formula, symmetry, system, functional, remark, result
melt-quenched amorphous InGaZnO4 (quench rate 270 K/ps), -, "O atom (of a hydroxyl; neighbours In at 2.31 Å (which has 4 O), In at 2.40 Å (6 O), In at 2.46 Å (7 O), In at 2.57 Å (6 O); H at 0.976 Å; 0.98 Å from the defect) at interstitial H (charge -1; as a hydroxyl; nearest metals Zn at 2.3 Å, In at 2.5 Å, In at 2.6 Å, In at 2.7 Å and In at 2.9 Å)", LAK on r²SCAN geometries, "such values missed their lab check; a learned potential made the glass; metals trap two of the electrons, and in HSE06 such forms are almost never as stable as charge +1", oxygen-17 quadrupolar coupling C_Q -5.43 MHz; EFG asymmetry parameter η 0.27
H-terminated Si(001)-(2×1) with one subsurface Ge atom directly below the reaction site, -, "reaction SiCl2(g) + H* → SiHCl2* (insertion in a surface bond) at a surface Si atom, in-plane supercell area 2.36 nm²", transition-state theory on rev-vdW-DF2//r²SCAN+rVV10, not checked against measurements, "log10 r (r in s⁻¹ per free site), from the gas phase at 1 Torr and 400 °C 0.1; log10 r (r in s⁻¹ per free site), from the gas phase at 1 Torr and 600 °C 0.5; log10 r (r in s⁻¹ per free site), from the gas phase at 1 Torr and 800 °C 0.7; log10 r (r in s⁻¹ per free site), from the gas phase at 1 Torr and 1000 °C 0.9; log10 of the rate coefficient in s⁻¹ for crossing the barrier out of the adsorbed state at 400 °C 7.5; log10 of the rate coefficient in s⁻¹ for crossing the barrier out of the adsorbed state at 600 °C 8.6"
"threefold-coordinated Ge with two Si and one Ge neighbours and an unpaired dangling bond, near SiO2 on relaxed Si0.5Ge0.5(001)", -, "0.9 Å deep in Si0.5Ge0.5, measured from interface 1", HSE06, one site in one model; this method failed its lab check on Si and SiC, "trap energy ET − EV for the 0/-1 transition, with respect to the Si0.5Ge0.5 valence band 0.30 eV; Ec − E(0/-1), Si0.5Ge0.5 0.63 eV; Fermi level above the amorphous SiO2 VBM at which charge states 0 and -1 have equal formation energy 4.58 eV; trap depth below the conduction band of amorphous SiO2, 0/-1 transition 2.89 eV"
amorphous In-Ga-Zn oxide (In:Ga:Zn = 1:2:1), -, "Zn atom (bonded to 5 O; 3.62 Å from the defect) at an O vacancy holding one H (charge +1; as H on metal; the missing O was bonded to 2 In and 1 Ga; nearest metals In at 2.0 Å, In at 2.1 Å, Ga at 3.0 Å, In at 3.3 Å and Zn at 3.3 Å)", LAK on r²SCAN geometries, such values missed their lab check; a learned potential made the glass, zinc-67 quadrupolar coupling C_Q -26.6 MHz
4H-silicon carbide, "P6_3mc, #186", "Ga(C) center, 2b site, CN = 4 (Si), d_avg = 1.88 Å", r²SCAN with HSE06 band edges, a charge may not be stable; an unsure finite-size correction; the host's gap may be too narrow; this method missed its lab check, charge-state transition level (+3/+2) referenced to the VBM 0.12 eV; charge-state transition level (+3/+2) under the CBM 3.02 eV
bare Ru(0001) slab, -, "reaction RuCp2 → C10H9Ru* + H* (by C-H scission; RuCp2 = bis(cyclopentadienyl)ruthenium) at a full inhibitor layer of butanal (bound by butanal → C4H7O* + ½ H2; 3.8 per nm²), less one molecule per cell,, in-plane cell area 1.57 nm²", r²SCAN+rVV10, "the inhibitors move aside, over an unknown barrier", reacting C···H separation at the transition state 1.47 Å; reacting H···Ru separation at the transition state 1.68 Å; reacting C···Ru separation at the transition state 2.09 Å
"OH-covered Cu2O(100) (5.6 bridging OH per nm²), a model for native Cu oxide", -, "reaction O-H* + RuCp2 → O-Ru(C5H5)* + CpH (RuCp2 = bis(cyclopentadienyl)ruthenium), in-plane cell area 1.43 nm²", rev-vdW-DF2//r²SCAN+rVV10, not checked against measurements, "reaction energy before product desorption, relative to the separated reactants 0.70 eV; E(separated products) − E(separated reactants) 1.42 eV; product desorption energy 0.72 eV"
splitting of molecularly adsorbed Si2 into 2 Si adatoms on Al/Ni-terminated NiAl(110), -, -, optB88-vdW//rev-vdW-DF2, not checked against measurements, reaction energy with each species adsorbed separately 0.21 eV
α-quartz SiO2, P3221, "C on O's site next to Sn on Si's site, charge +1, spin 1/2, about C1 symmetry, nucleus: Si with 4 O at 1.59 to 1.70 Å, 2.93 Å from the atom with the most spin", DD-PBE0 on HSE06 geometries, this charge is never the stable one, Voronoi spin population of the atom 0.007 electrons
niobium, "Im-3m, #229", "edge dislocation with a ⟨100⟩ Burgers vector, b = ⟨100⟩, line direction ⟨011⟩, slip plane (011), periodic dislocation dipole, core separation 21 Å", RPBE on PBEsol geometries, not checked against measurements, "total dislocation energy per unit length, core plus elastic 1.143 eV/Å"
"amorphous multicomponent oxide with In, Ga and Zn cations in a mole ratio of 2:1:1", -, "O atom (bonded to 2 In and 1 Ga; 3.57 Å from the defect) at an O vacancy (charge +2; the missing O was bonded to 2 In and 1 Zn; nearest metals In at 2.5 Å, In at 2.5 Å, Zn at 2.6 Å, Ga at 2.7 Å and Ga at 3.4 Å)", HSE06 on r²SCAN geometries, such values missed their lab check; a learned potential made the glass, oxygen-17 quadrupolar coupling C_Q 4.20 MHz
wurtzite gallium nitride, "P6_3mc, #186", "H(i)-Be(Ga) associate, charge 0, C3v symmetry, local vibrational mode: the 2nd highest of 5, shared by the defect's H and Be, 2-fold degenerate", RPBE at r²SCAN's lattice, -, harmonic vibrational frequency 836 cm^-1
zincblende gallium arsenide, "F-43m, #216", "O(As) center, charge 0, spin 1/2, about C3v symmetry, nucleus: As with 4 Ga at 2.45 to 2.51 Å, 4.57 Å from the atom with the most spin, mean of 6 alike", r²SCAN on HSE06 geometries, this charge is never the stable one, arsenic-75 quadrupolar coupling constant CQ 32.2 MHz; Voronoi spin population of the atom 0.007 electrons
β-Ga2O3, C2/m, "interstitial C, net spin 1 μB at charge +3 and 0 μB at charge +2, in a metastable form at charge +2", DD-r²SCAN + one-dimensional multiphonon theory with HSE06 coupling, "one charge is never the lowest (negative U); a lower electronic state was found; one vibration describes it poorly; near or past the s-wave limit, so it only shows fast capture; such values missed their lab check badly, and real capture can be far faster", direct MPE electron capture cross section at 300 K (initial charge +3) 4.4e-12 cm²
an isolated pair of neutral Se and Mo atoms, -, "lowest electronic state found, head-on collision, by centre-of-mass energy", scalar-relativistic CCSD(T), "not checked against measurements; less sure, as one determinant describes the pair poorly", apsis of the collision at 100 eV 1.123 Å
amorphous ternary oxide containing indium and gallium in a mole ratio of 2 to 1, -, "O atom (bonded to 2 In and 2 Ga at 1.94 to 2.23 Å), pristine, quenched model 2", r2SCAN, "such values missed their lab check; a learned potential made the glass; the sign means little, as η is near 1", oxygen-17 quadrupolar coupling C_Q 1.11 MHz; EFG asymmetry parameter η 0.91
"dimerized Ge(100) slab (2×1 reconstruction, one terminal H per dimer atom)", -, "band of the rock of CH3 bonded to N (mixed with the rock of CH3 bonded to C; the lower in wavenumber of 2 such; 4 modes per cell) at the reacting site after the step Ge-H* + Hf(NEtMe)4 → Ge-Hf(NEtMe)3* + HNEtMe, 1.3 nm² per periodic cell", r²SCAN+rVV10, the product may have lower forms, lower end of the band's harmonic frequency range 1096 cm^-1; harmonic vibrational frequency of the band's highest mode 1120 cm^-1
gaseous AlH(NMe2)⁺, -, "singlet, cation of: (dimethylamido)hydridoaluminium", ωB97X-D3(BJ), -, Hirshfeld charge of the aluminum atom 0.97 e; Hirshfeld charge of the lone H atom attached to the central Al atom -0.04 e; Hirshfeld partial charge of the N(CH3)2 ligand 0.07 e
a shorted capacitor of polar (Pca21) Hf0.5Zr0.5O2 (001) between Mo(110) electrodes, -, "8 cation planes thick, ordered alloy, bcc Mo strained to fit the film, abrupt single-domain model, polarization counted from cubic fluorite, with 1/2 H added for each outermost cation at its top interface, polarized away from the top interface", r²SCAN+rVV10, not checked against measurements, Φn(top interface) − Φn(stoichiometric top interface) -0.06 eV
"amorphous multicomponent oxide with In, Ga and Zn cations in a mole ratio of 1:3:2", -, "In atom (neighbours O at 2.12, 2.13, 2.14 and 2.16 Å; nearest metal Zn at 2.77 Å; 2.59 Å from the defect) at an O vacancy holding one H (charge 0; as H on metal; the missing O was bonded to 1 In, 1 Ga and 2 Zn; nearest metals Ga at 1.6 Å, Zn at 1.9 Å, In at 2.6 Å, Zn at 2.6 Å and Zn at 3.6 Å)", r2SCAN, a learned potential made the glass; it may ionize in a larger cell; this form is never the stable one in HSE06, s-orbital spin population in the atom's PAW sphere 0.062 electrons; spin-up minus spin-down p occupancy of the atom's PAW sphere 0.047 electrons; net spin of d character in the atom's projector augmented-wave sphere 0.014 electrons
Ga replacing Al at the 180° (10-10) DW in wurtzite-phase AlN, -, "zigzag IDB* wall, defect charge q = 0, A_wall = 185 Å² per defect", HSE06 on r²SCAN+rVV10 geometries, not checked against measurements, "defect binding energy at the domain wall, where positive values favour binding 0.001 eV; absolute energy difference between the two domains 0.000 eV"
"amorphous multicomponent oxide with In, Ga and Zn cations in a mole ratio of 2:1:2", -, "O atom (bonded to 1 In and 2 Zn; to 2 In and 1 Zn without the defect; 3.01 Å from the defect) at an O vacancy (charge +2; the missing O was bonded to 1 Ga and 3 Zn; nearest metals Ga at 2.1 Å, Zn at 2.2 Å, Zn at 2.3 Å, Zn at 2.7 Å and Zn at 3.2 Å)", r2SCAN, "not checked against measurements; a learned potential made the glass; includes a lasting rearrangement of the glass; without the cell's charged background, about 0.2 eV higher per unit of positive charge; with the core hole its sign may differ", "initial-state oxygen 1s core-electron binding energy minus its mean value in the film without defects 0.36 eV; initial-state contribution to the O 1s binding energy shift, referenced to the same atom with no defect present 0.36 eV"
layered hexagonal (held flat) Al0.67Sc0.33N with Y on 8.33% of the cation sites, -, "clamped to the wurtzite phase's (0001) plane at -1% biaxial strain, one quasi-random Al28Sc16Y4N48 cell", HSE06 on r²SCAN+rVV10 geometries, not checked against measurements, energy relative to the wz film 284.2 meV per formula unit
"amorphous multicomponent oxide with In, Ga and Zn cations in a mole ratio of 3:2:1", -, "In atom (neighbours O at 2.09, 2.13, 2.15, 2.18 and 2.19 Å; nearest metal In at 3.24 Å; 2.34 Å from the defect) at an O vacancy (charge +1; the missing O was bonded to 3 In; nearest metals In at 2.1 Å, In at 2.2 Å, In at 2.3 Å, Ga at 3.0 Å and Ga at 3.4 Å)", HSE06 on r²SCAN geometries, a learned potential made the glass; it may ionize in a larger cell; this form is never the stable one in HSE06, s-orbital spin population in the atom's PAW sphere 0.006 electrons; spin-up minus spin-down p occupancy of the atom's PAW sphere 0.005 electrons; net spin of d character in the atom's projector augmented-wave sphere 0.003 electrons
the aqueous cleavage of the Si-N bond of Si(NHSiH3)2(OH)-NHSiH3 (a cluster model of silicon nitride) by water (helped by H2SO4), -, "3 further explicit waters, etchant at 1 mol/L, its parts already together, associative path", LC-ωPBE-D3(BJ)/SMD//B3LYP-D4, this method missed its lab check; ωB97M-V's Si-N barriers are far below those from measured etch rates, maximum Gibbs energy rise from the reactants or any minimum to a later transition state at 25 °C 31.5 kJ/mol; log10 of the reaction rate per bond in 1/s from the Eyring equation at 25 °C with the preassociated etchant complex at 1 M 7.3
Mo(110) (clean surface), -, "Si atom (bonded to 4 Mo of the surface) of reacted SiH2I2 (split into Si (on Mo), 2 × H (on Mo) and 2 × I (on Mo)), surface coverage 0.89 nm⁻²", RPBE ΔSCF on r²SCAN+rVV10 geometries, "its lab check passed, but had no case like this; other products may be lower", "binding energy of the Si 2p3/2 photoemission line (zero at the Fermi level, calibrated using one measured line) 98.26 eV"
rutile TiO2, P42/mnm, "Fe on Ti's site, charge 0, spin 2, about D2h symmetry, nucleus: O with 1 Fe at 1.87 Å and 2 Ti at 1.94 to 2.07 Å, 1.87 Å from the atom with the most spin, mean of 4 alike", r²SCAN on HSE06 geometries, in a test radical the isotropic part was over 25% off the all-electron value, ¹⁷O isotropic hyperfine coupling constant -6.24 MHz; anisotropic ¹⁷O hyperfine coupling constant b (A∥ = a + 2b) 2.97 MHz
bcc Mo(110) / Si-terminated fluorite CoSi2(111) junction, -, "stacking from bottom to top, 15:8 coincidence cell, strain ≤ 2.4%, close-packed rows rotated by 5° from one crystal to the next", r²SCAN + Landauer transport, this method missed its lab check on sharp joins of pure metals; an idealized interface; a layer is distorted or partly rebuilt, "specific resistance 1.88 fΩ m²; ⟨R⟩ for electrons impinging from the bottom Mo lead 71.6 %; mean electron reflection probability, upper CoSi2 side 57.6 %; Landauer conductance per unit area 0.3430 ×10¹⁵ S/m²"
gas-phase reaction GaH2Cl → GaH + HCl, -, -, transition-state theory on ωB97M(2)//PBE0-D3(BJ), not checked against measurements, "log10 of the first-order rate coefficient at the high-pressure limit, in s⁻¹, at 200 °C -12.2; log10 of the first-order rate coefficient at the high-pressure limit, in s⁻¹, at 300 °C -7.6; log10 of the first-order rate coefficient at the high-pressure limit, in s⁻¹, at 400 °C -4.4"
"BMe3 adsorbed on bare Si(100), with buckled dimers (p(2×2))", -, "coverage 0.85 per nm², reacted: split into BC2H6 (on Si) and CH3 (on Si), 1 B-C bond opened", r²SCAN+rVV10, this method missed its lab check; other products may be lower, reactive adsorption energy E_ads vs. gas-phase adsorbate (more negative = stronger binding) -2.15 eV
MoNCl3 adsorbed on Mo/N-terminated β-Mo2N(001), -, -, rev-vdW-DF2, -, minimum Mo(ads)-Mo(surf) bond distance 2.76 Å; shortest adsorbate-to-substrate Cl–Mo bond distance 2.46 Å; shortest adsorbate-to-substrate N–Mo bond distance 2.02 Å; maximum Mo–Cl bond distance in the adsorbate 2.63 Å; internal Mo-N bond length of the adsorbate 1.75 Å
Al(C2H5)2I* → Al(C2H5)I* + C2H5* on Al/Sc-terminated Al3Sc(111), -, -, rev-vdW-DF2, -, Al-C bond length in the transition state (breaking bond) 2.70 Å; modulus of the imaginary harmonic frequency of the transition structure on a rigid slab 112 cm^-1; net QTAIM charge on the adsorbate in the transition state -1.17 e; ZPE(TS) − ZPE(reactant state) -0.02 eV